Simulation summary

Compound; Symmetry; Case; Functional; Result
Bi2O2Se; I4/mmm; Te substituting for Se (Te_Se), 12.5% Te; HSE; "unit-cell parameter a 3.888 angstrom; cell parameter along the c axis 12.31 angstrom; mean distance between the dopant and its 20 nearest neighbours 3.573 angstrom; relative variation of the volume per atom 1.207 %"
RbLaTl2I6; R3; -; r²SCAN; "unit-cell parameter a 8.792 angstrom; cell parameter along the c axis 22.83 angstrom"
Ti3SiO8; P2/m; -; r²SCAN; "unit-cell parameter a 4.488 angstrom; unit-cell parameter b 2.880 angstrom; cell parameter along the c axis 9.048 angstrom"
La4Cu2O; I4/mmm; S substituting for O, 1 in 5; r²SCAN; "unit-cell parameter a 5.096 angstrom; cell parameter along the c axis 14.31 angstrom; mean distance between the dopant and its 6 nearest neighbours 2.783 angstrom; relative variation of the volume per atom 3.827 %"